Simulation summary

fluorinated α-Al₂O₃(0001) with 15.3 F/nm², reaction AlH2* + F* + H2(g) → AlH3* + HF(g) at a top Al atom (originally bonded to 3 O and 3 F), in-plane supercell area: 1.37 nm2 / HSE06-D3(BJ)//r2SCAN+rVV10 (remark: not checked against measurements) / reaction energy of ligand uptake: 1.92 eV